DFT results

aqueous Si-N scission with F⁻ as the etching species (Si(NH₂)₃-NHSi(CH₃)₃ cluster for SiCN), 3 further explicit waters, etchant at 1 mol/L, associative path; ωB97M-V/SMD//B3LYP-D4 (remark: this method missed its lab check); complexation free energy at 25 °C (reactant complex minus separated reactants): 27.5 kJ mol⁻¹; Gibbs free energy of the first transition state (Si-F bond formation) relative to the separated reactants at 25 °C: 73.1 kJ mol⁻¹; G_rel of the 1st intermediate (adduct, T = 25 °C, referenced to separated reactants): 53.7 kJ mol⁻¹; relative Gibbs energy of TS2 (hydrogen transfer, 25 °C, separated reactants as zero): 80.6 kJ mol⁻¹; relative free energy at 25 °C of the adduct formed as the second intermediate, with the sum of the isolated reactants set to zero: 68.9 kJ mol⁻¹; free energy of the third transition state (Si-N bond breaking) with respect to the isolated reactants at 25 °C: 80.6 kJ mol⁻¹
a-InGaZnO₄ (cooling rate 3 K/ps), In atom (neighbours O at 2.13, 2.15, 2.17, 2.25 and 2.38 Å; H at 1.92 Å; nearest metal Ga at 3.14 Å; 1.92 Å from the defect) at an O vacancy holding two H (charge +2; as one H on metal and a hydroxyl; the missing O was bonded to 3 In and 1 Zn; nearest metals In at 2.1 Å, In at 2.1 Å, In at 2.6 Å, Zn at 2.7 Å and Ga at 3.2 Å); HSE06 on r2SCAN geometries (remark: such values missed their lab check, which had only other elements; a learned potential made the glass); ¹¹⁵In quadrupole coupling C_Q (eQV_zz/h): 191 MHz; asymmetry parameter of the nuclear quadrupole interaction: 0.68
gas-phase dissociative electron attachment e⁻ + Mo(CO)4(CNMe) → Mo(CO)4 + CNMe⁻ (as loosely held pieces), CNMe: methyl isocyanide; B2GP-PLYP-D3(BJ)//ωB97X-D3(BJ) (remark: not checked against measurements); thermochemical onset at 0 K: 2.10 eV
wolfram (space group Im3̄m, cubic), in uniaxial strain normal to (111), lateral lattice held; DFT-r2SCAN; longitudinal elastic constant C_L in the small-strain limit: 534 GPa
surface reaction Ir(acac)2(ads) + O(ads) → Ir(CH₃C(O)CC(CH₃)O)(acac)(ads) + OH(ads) on Ir(111), acac: acetylacetonate; optB88-vdW//rev-vdW-DF2 (remark: the same calculation in rev-vdW-DF2 missed its lab check; the barrier may be too low, as DFT didn't follow the whole path); E_a relative to separately adsorbed reactants: 1.64 eV
amorphous Al2O3 with 7.2 OH per nm², 1-hexene adsorbed, 1.11 nm² cell; r2SCAN+rVV10 (remark: not checked against measurements; one patch of a glass that a learned potential made; the slab has a lower form); molecular ΔE_ads (negative for binding): -0.74 eV
zinc(II) oxide, Cu–Li complex (Cu_Zn–Liᵢ), in its lowest form at each charge; DFT-r2SCAN (remark: not checked against measurements); minimum principal component of the elastic dipole tensor, charge state +1, Fermi level at the valence band maximum (positive for expansion): 3.6 eV; middle eigenvalue of the elastic dipole tensor, charge state +1, E_F at the valence band maximum (positive for lattice expansion): 5.2 eV; P_1 in the +1 charge state for E_F = E_v (elastic dipole principal values ordered P_1 ≥ P_2 ≥ P_3, positive for dilatation of the crystal): 7.1 eV
carbon (space group Fd3̄m, cubic), O in an interstitial position (Oᵢ), charge 0, C2 symmetry; RPBE at r2SCAN's lattice; ⟨d(O–C)⟩ over 2 C neighbors of the defect O: 1.274 Å
gallium(III) arsenide (space group F4̄3m, cubic), S_As at the (110) APB, after sliding sideways from the ideal structure, charge +1; PBEsol on rescaled r2SCAN geometries (VASP) (remark: not checked against measurements; the reference site may not be converged); ΔE_seg (site adjacent to the fault plane, nearest position, negative = segregation favored): 0.414 eV; ΔE_seg (most favorable site near the fault, negative = segregation favored): -0.075 eV
gaseous MoO2F2⁺, doublet, cation of: difluorodioxomolybdenum; ωB97X-D3(BJ); zero-point vibrational energy (ZPVE): 0.278 eV; lowest harmonic vibrational wavenumber: 194 cm-1; highest harmonic frequency: 1063 cm-1
intermediate in the aqueous cleavage of the Si-Cl bond of SiH3-Cl by acid hydrolysis with H3O⁺, 3 further explicit waters, etchant at 1 mol/L, associative path; at this point: adduct; B3LYP-D4/C-PCM; Si-Cl bond distance (bond to the leaving group): 2.265 Å; Si–O distance to the incoming group: 2.065 Å; angle subtended at the central atom by the added group and the leaving group: 178 degrees
beta-Ga2O3 (space group C2/m), interstitial O, charge -1, spin 1/2, about Ci symmetry, nucleus: O with 3 Ga at 1.87 to 1.93 Å and 1 O at 2.13 Å, 2.13 Å from the atom with the most spin, mean of 2 alike; DFT-HSE06 (remark: this charge is never the stable one); ¹⁷O isotropic hyperfine coupling constant: -52.3 MHz; A_dip(¹⁷O) (A∥ = A_iso + 2A_dip): -29.9 MHz; nuclear quadrupole coupling constant of ¹⁷O: 3.10 MHz; nuclear quadrupole coupling asymmetry η: 0.20; net spin within the atom's Voronoi cell: 0.164 electrons; integrated s spin density inside the atomic PAW sphere: 0.007 electrons
gaseous RuOF2⁻, doublet, anion of: difluorooxoruthenium; ωB97X-D3(BJ); Hirshfeld atomic charge of Ru: 0.27 e; Hirshfeld atomic charge of O: -0.45 e; Hirshfeld charge per F atom: -0.41 e; spin population (Hirshfeld) of the ruthenium atom: 0.74; spin population (Hirshfeld) of the oxygen atom: 0.21; integrated spin density on each F atom (Hirshfeld partitioning): 0.02
the aqueous equilibrium [Hf(OH)4(H2O)2] + C3H7NO2 ⇌ [Hf(C3H6NO2)(OH)3(H2O)] + 2 H2O, ligand, in any protonation state: L-alaninate; ωB97M-V/SMD//B3LYP-D4 with 12 explicit outer waters plus a DLPNO-CCSD(T) correction found without them (remark: not checked against measurements, and ωB97M-V/SMD's mean absolute error on binding constants is 1.8 log units); log_10 K (25 °C): 1.9
bare monoclinic WO3(001), ordered monolayer of the thiol C12H23F3S (R-SH → RS* + H*, R = 12,12,12-trifluorododecyl, H* on a surface anion), 1.84 molecules per nm², 1 per cell; rev-vdW-DF2 (remark: this kind of calculation missed its lab check; such changes were mostly too negative; protons moved, so the layer isn't quite the equation's product); coating-induced vacuum level shift without band bending: -1.07 eV
Pd_Mo in MoSi₂(112) (tetragonal, Si-terminated, site depth 5.0 Å); BEEF-vdW on rescaled rev-vdW-DF2 geometries (remark: the same calculation in rev-vdW-DF2 missed its lab check on pure metals); E_sub (Pd replacing Mo, solid Pd and Mo as references): 1.83 eV
amorphous Ga-Zn-O with Ga:Zn = 5:1, H atom (no metal; nearest O at 2.62 and 2.70 Å; H at 0.746 Å) at an O vacancy holding two H (charge +1; as H2; the missing O was bonded to 3 Ga; nearest metals Ga at 1.7 Å, Ga at 2.6 Å, Ga at 2.8 Å, Ga at 2.9 Å and Ga at 3.4 Å); LAK on r2SCAN geometries (remark: not checked against measurements; a learned potential made the glass; this form is never the stable one in HSE06); ¹H isotropic hyperfine parameter a: 14.5 MHz; ¹H hyperfine coupling tensor principal component (smallest in magnitude): 12.6 MHz; intermediate-magnitude principal value of the ¹H hyperfine tensor: 13.4 MHz; principal ¹H hyperfine coupling constant of greatest magnitude: 17.5 MHz
interstitial oxygen in amorphous gallium zinc oxide (Ga:Zn = 1:5), at a site where it rests at charge 0 as a peroxide ion, with O bonded to Zn at 2.01 Å, Zn at 2.05 Å, Zn at 2.08 Å, and O bonded to Zn at 2.00 Å, Zn at 2.14 Å; DD-PBE0 (remark: a learned potential made the glass; not checked against measurements, and a related check on crystals missed; one site in one model; includes a lasting rearrangement of the glass); (0/-2) thermodynamic transition level below the conduction band edge: 1.58 eV; (0/-2) thermodynamic transition level above the valence band edge: 2.05 eV
interstitial hydrogen near the Si₃N₄/Si(001) heterointerface, 1.6 Å into the Si from interface 2, bonded to 2 Si at charge +1, bonded to 1 Si at charge -1, Fermi level at the VBM of Si, against H2 molecules; DFT-r2SCAN (remark: one site in one model; not checked against measurements); defect formation energy in charge state +1: 0.17 eV; defect formation energy in charge state 0: 1.09 eV; defect formation energy in charge state -1: 1.84 eV
decomposition of molecularly adsorbed CO to surface-bound C and O on the molybdenum (110) face with a pre-existing O adlayer of 10.7 atoms/nm², 1.12 nm² cell; RPBE//rev-vdW-DF2 (remark: the layer has a lower arrangement that the search missed; the layer rearranges into a higher form than its reference, and a lower one may exist; any barrier to entering the layer is left out); E_a,app (from the gas-phase reactant): 0.41 eV
hydrogenated amorphous SiCN with 21 atomic percent hydrogen (simulated as Si₄₆N₃₂C₂₆H₂₈), one H2 molecule, at one cell's bottleneck, in a ring of 11 Si, 5 C and 6 N atoms, centred 1.87 Å from the nearest atom of the undisturbed glass, closest contact H to H 1.88 Å; rev-vdW-DF2 on r2SCAN+rVV10 geometries (remark: not checked against measurements; the glass is a bond-switching model; for the intact gas, which may also react with the glass); gas permeation barrier, taken as the maximum insertion energy along the easiest path through the glass with respect to the free gas: 0.26 eV; bottleneck energy of the easiest diffusion path through the glass, relative to the most stable site: 0.43 eV
4H-SiC (space group P6₃mc) with 1.56% of the C atoms replaced by Ga (7.6×10²⁰ cm⁻³), periodic array of neutral dopants, site beside 4 Si (hexagonal), at the undoped r2SCAN lattice, site symmetry 3m, no spin-orbit coupling; LAK on r2SCAN geometries (remark: not checked against measurements; another form is close in energy, and other methods may prefer it); M_tot per dopant: 1 Bohr magnetons; local spin moment m_Ga: 0.26 Bohr magnetons; magnetic moment on the nearest neighbors of Ga: 0.17 Bohr magnetons
hydroxylated m-ZrO₂(1̄11) surface (4.5 bridging OH/nm²), Hf(NO3)4 adsorbed, 1.33 nm² cell, gas at 10 Pa; transition-state theory on rev-vdW-DF2//r2SCAN+rVV10 (remark: not checked against measurements; includes a rearrangement of the surface; the adsorbed molecule has a nearly broken bond); log10 of the equilibrium fractional coverage of the molecular (non-dissociated) precursor state at 250 °C, ignoring its reactions: 0.0
gas-phase dissociation SiH2(NHMe2)⁻ (in loosely held pieces) → SiH(NHMe2)⁻ (as loosely held pieces) + H; ωB97M-V//ωB97X-D3(BJ) (remark: not checked against measurements; the ion is at best metastable; a dipole-bound anion wouldn't show in this basis); ΔE of dissociation at 0 K: 3.17 eV